Task: estimate the r²SCAN+rVV10 result for the nonpolar orthorhombic Pbcn polymorph of HfO2 at cation fractions of 12.5% Ga and 12.5% Nb (zero stress, one Hf24Ga4Nb4O64 special quasirandom structure (SQS)) (remark: not checked against measurements).
Answer: energy relative to the polar Pca21 phase 4.9 meV per formula unit

Q: What does DFT-PBEsol give for the P21/c monoclinic phase of HfO2 with Al dopants at 6.25% of cation sites and charge-neutralizing O vacancies at 1.56% of sites (zero stress, one Hf30Al2O63 special quasirandom structure (SQS)) (remark: not checked against measurements)?
A: The energy relative to the polar Pca21 phase is -57.5 meV per formula unit.

Q: What does r²SCAN+rVV10 give for antipolar o-Hf0.5Zr0.5O2 (Pbca) with Te substituted at 3.12% of the cation sites (zero stress, one Zr16Hf15TeO64 special quasirandom structure (SQS)) (remark: not checked against measurements)?
A: The energy relative to the polar Pca21 phase is -11.6 meV per formula unit.

Task: estimate the DFT-PBEsol result for the antipolar Pbca phase of Hf0.5Zr0.5O2 with Sr substituted on 3.12% of the cation sites and 1.56% of the O sites vacant for charge compensation (zero stress, one Zr16Hf15SrO63 special quasirandom structure (SQS)) (remark: not checked against measurements).
Answer: energy relative to the polar Pca21 phase -13.1 meV per formula unit

Q: What does DFT (LDA) give for lanthanum and aluminum co-doped monoclinic Hf0.5Zr0.5O2 (P21/c) on 6.25% and 6.25% of cation sites respectively, with 3.12% of O sites vacant for charge compensation (zero stress, one Hf14Zr14La2Al2O62 special quasirandom structure (SQS)) (remark: not checked against measurements; the polar phase is strongly distorted)?
A: The energy relative to the polar Pca21 phase is -17.5 meV per formula unit.

Task: estimate the DFT (LDA) result for monoclinic (P21/c) ZrO2 with Si on 6.25% of the cation sites (stress-free, one quasi-random Zr30Si2O64 cell) (remark: not checked against measurements).
Answer: energy relative to the polar Pca21 phase -29.1 meV per formula unit

Task: estimate the r²SCAN+rVV10 result for monoclinic (P21/c) ZrO2 where Ga occupies 3.12% of the cation sites and F occupies 1.56% of the anion sites (zero stress, one Zr31GaO63F special quasirandom structure (SQS)) (remark: not checked against measurements).
Answer: energy relative to the polar Pca21 phase -32.4 meV per formula unit

Task: estimate the DFT-PBEsol result for lanthanum and scandium co-doped monoclinic HfO2 (P21/c) on 3.12% and 3.12% of cation sites respectively, with 1.56% of O sites vacant for charge compensation (zero stress, one Hf30LaScO63 special quasirandom structure (SQS)) (remark: not checked against measurements).
Answer: energy relative to the polar Pca21 phase -45.3 meV per formula unit

Task: estimate the DFT-r2SCAN result for non-polar orthorhombic (Pbcn) HfO2 with Ce on 12.5% of the cation sites, with the dopants clustered on neighbouring sites (stress-free, Hf28Ce4O64 cell) (remark: not checked against measurements).
Answer: energy relative to the polar Pca21 phase 22.8 meV per formula unit

Q: What does DFT-r2SCAN give for the P21/c monoclinic phase of HfO2 with Gd dopants at 12.5% of cation sites and charge-neutralizing O vacancies at 3.12% of sites (zero stress, one Hf28Gd4O62 special quasirandom structure (SQS)) (remark: not checked against measurements)?
A: The energy relative to the polar Pca21 phase is -31.7 meV per formula unit.

Task: estimate the r²SCAN+rVV10 result for HfO2 in the tetragonal P42/nmc structure with Mg replacing 9.38% of the cations, charge-balanced by vacancies on 4.69% of the O sites (zero stress, one Hf29Mg3O61 special quasirandom structure (SQS)) (remark: this method missed its lab check; the tetragonal cell is distorted, and is tetragonal only on average; nearer to cubic than to tetragonal).
Answer: energy relative to the polar Pca21 phase -24.0 meV per formula unit

Task: estimate the DFT-r2SCAN result for the antipolar Pbca phase of ZrO2 with Zn substituted on 6.25% of the cation sites and 3.12% of the O sites vacant for charge compensation (zero stress, one Zr30Zn2O62 special quasirandom structure (SQS)) (remark: not checked against measurements).
Answer: energy relative to the polar Pca21 phase -4.8 meV per formula unit

Task: estimate the HSE06 on r²SCAN+rVV10 geometries result for non-polar orthorhombic (Pbcn) HfO2 with Sc on 3.12% of the cation sites and Nb on 3.12% of the cation sites (stress-free, one quasi-random Hf30ScNbO64 cell) (remark: not checked against measurements).
Answer: energy relative to the polar Pca21 phase -10.0 meV per formula unit

Q: What does DFT (LDA) give for La-Nb co-doped m-HfO2 (P21/c), 12.5 cat% La and 12.5 cat% Nb (zero stress, one Hf24La4Nb4O64 special quasirandom structure (SQS)) (remark: not checked against measurements)?
A: The energy relative to the polar Pca21 phase is -0.2 meV per formula unit.

Q: What does DFT-r2SCAN give for Hf0.5Zr0.5O2 in the tetragonal P42/nmc structure with Sr replacing 9.38% of the cations, charge-balanced by vacancies on 4.69% of the O sites (zero stress, one Zr15Hf14Sr3O61 special quasirandom structure (SQS)) (remark: the same calculation in r2SCAN+rVV10 missed its lab check; the tetragonal cell is distorted, and is tetragonal only on average; nearer to cubic than to tetragonal)?
A: The energy relative to the polar Pca21 phase is -39.8 meV per formula unit.

Q: What does DFT-PBEsol give for the nonpolar orthorhombic Pbcn polymorph of Hf0.5Zr0.5O2 at cation fractions of 3.12% Gd and 3.12% Ta (zero stress, one Hf15Zr15GdTaO64 special quasirandom structure (SQS)) (remark: not checked against measurements)?
A: The energy relative to the polar Pca21 phase is 78.9 meV per formula unit.

Task: estimate the HSE06 on r²SCAN+rVV10 geometries result for the P21/c monoclinic phase of Hf0.5Zr0.5O2 with Cr dopants at 6.25% of cation sites and charge-neutralizing O vacancies at 1.56% of sites (zero stress, one Hf15Zr15Cr2O63 special quasirandom structure (SQS)) (remark: not checked against measurements).
Answer: energy relative to the polar Pca21 phase -66.4 meV per formula unit

Q: What does r²SCAN+rVV10 give for antipolar orthorhombic HfO2 (space group Pbca) with substitutional silicon at 6.25% of cation sites and charge-uncompensated vacancies at 3.12% of O sites (zero stress, one Hf30Si2O62 special quasirandom structure (SQS)) (remark: not checked against measurements)?
A: The energy relative to the polar Pca21 phase is 4.1 meV per formula unit.

Q: What does DFT-r2SCAN give for the antipolar Pbca phase of ZrO2 with Lu substituted on 6.25% of the cation sites and 1.56% of the O sites vacant for charge compensation (zero stress, one Zr30Lu2O63 special quasirandom structure (SQS)) (remark: not checked against measurements)?
A: The energy relative to the polar Pca21 phase is -6.2 meV per formula unit.

Task: estimate the r²SCAN+rVV10 result for Hf0.5Zr0.5O2 in the tetragonal P42/nmc structure with Fe replacing 12.5% of the cations, charge-balanced by vacancies on 3.12% of the O sites (zero stress, one Hf14Zr14Fe4O62 special quasirandom structure (SQS)) (remark: this method missed its lab check; the tetragonal cell is distorted, and is tetragonal only on average).
Answer: energy relative to the polar Pca21 phase -21.1 meV per formula unit

Q: What does DFT (LDA) give for antipolar orthorhombic (Pbca) Hf0.5Zr0.5O2 with Ca on 3.12% of the cation sites and compensating vacancies on 1.56% of the O sites (stress-free, one quasi-random Zr16Hf15CaO63 cell) (remark: not checked against measurements)?
A: The energy relative to the polar Pca21 phase is -13.4 meV per formula unit.

Q: What does DFT-r2SCAN give for antipolar orthorhombic (Pbca) HfO2 with Nd on 6.25% of the cation sites and compensating vacancies on 1.56% of the O sites (stress-free, one quasi-random Hf30Nd2O63 cell) (remark: not checked against measurements)?
A: The energy relative to the polar Pca21 phase is -10.6 meV per formula unit.

Q: What does r²SCAN+rVV10 give for the P21/c monoclinic phase of HfO2 with Sr dopants at 3.12% of cation sites and charge-neutralizing O vacancies at 1.56% of sites (zero stress, one Hf31SrO63 special quasirandom structure (SQS)) (remark: not checked against measurements)?
A: The energy relative to the polar Pca21 phase is -31.2 meV per formula unit.

Task: estimate the HSE06 on r²SCAN+rVV10 geometries result for Hf0.5Zr0.5O2 in the tetragonal P42/nmc structure with Yb replacing 12.5% of the cations, charge-balanced by vacancies on 3.12% of the O sites (zero stress, one Hf14Zr14Yb4O62 special quasirandom structure (SQS)) (remark: the same calculation in r2SCAN+rVV10 missed its lab check).
Answer: energy relative to the polar Pca21 phase -10.2 meV per formula unit